Calculated properties

Crystal	Case	Theory	Remark	Result
α-cristobalite SiO2(101) with 4.9 single silanols per nm²	band of the Si-C stretch of CH3 bonded to Si (mixed with the skeletal bend at Si bonded to C, two N and O; one mode per cell) at the reacting site after the step O-H* + SiMe2(NMe2)2 → O-SiMe(NMe2)2* + CH4, 1.6 nm² cell	PBEsol	not checked against measurements; the product may have lower forms	surface-normal component of the infrared intensity per cell 1.3 km/mol
Si(100)-(2×1)-H phase with all dimers doubly occupied as H–Si–Si–H	band of the rock of CH3 bonded to C (mixed with the C-C stretch of CH3 bonded to C; N-C stretch of CH3 bonded to N; the 3rd highest in wavenumber of 4 such; one mode per cell) at the reacting site after the step Si-H* + Hf(NEtMe)4 → Si-Hf(NEtMe)3* + HNEtMe, cell area 1.2 nm²	PBEsol	not checked against measurements; the product may have lower forms; rough, from few k-points	in-plane IR intensity per cell (x + y) 62 km/mol